Simulation summary

Calculations on Si diffusion via O–Si⁴⁺–O at the SiO2/Si(001) interface strained by -0.1% (model B, hop around site 1, ∠Si–O–Si = 123° and 150°) with PET-MAD (a learned potential) yield a formation energy relative to the atom in crystalline Si of 3.86 eV and an energy change in the hop of -1.26 eV. Calculations on silicon diffusion from Si²⁺ via O to substitutional C on the Si³⁺ site in model D of the Si(110)/SiO2 interface at a strain of +4.0% (across-type hop 12, ∠Si–O–Si = 134°) with PET-MAD (a learned potential) yield a formation energy relative to the atom in crystalline Si of 1.56 eV and an energy change in the hop of -1.26 eV. With BEEF-vdW (Quantum ESPRESSO), we obtain for the iron (110) surface with adsorbed O atoms a O adsorption energy at 1/4 ML of -3.26 eV, a O adsorption energy from 1/4 to 1/2 ML of -2.30 eV, a O adsorption energy from 1/2 to 1 ML of -1.41 eV, a change in work function at 1/4 ML of 0.58 eV and a upright O vibration at 1/4 ML of 448 cm⁻¹. Calculations on sample 4 of Si0.5Ge0.5 contacted by amorphous Ti0.33(Si,Ge)0.67 with the Si atom at site 1 of plane 4 (adjacent to 1 Ge and 3 Si) replaced by Se with a tunnelling model on r²SCAN (VASP, relaxed) yield a log10 of the contact resistivity in Ω cm² of -9.44. Calculations on B_Si at the a-Ti0.50Si0.50/Si contact (plane 4, site 4, 4 Si neighbours, sample 1) with HSE06+SOC yield a segregation energy from the bulk of -0.872 eV and a shift of the electron barrier of 0.565 eV. Calculations on the pathway for Al(NH2) insertion into the H3C-SiH3 bond with MP2 (Psi4) yield an insertion barrier of 150.81 kJ/mol, a reaction energy of -97.65 kJ/mol and a singlet-triplet gap of the attacker of 227.74 kJ/mol. With PET-MAD (a learned potential), we obtain for a (11-22) grain boundary in ruthenium with carbon replacing the host atoms at both the open site and the compact site a segregation energy per defect of -0.221 eV, a boundary energy of 0.236 J/m² and an excess volume of 0.653 Å. With LDA (SIESTA, on a learned potential's structure, single-ζ), we obtain for a Σ7(123) grain boundary in W with O in hole 1 and Si for its tight atom a specific resistance of 2.039 fΩ m².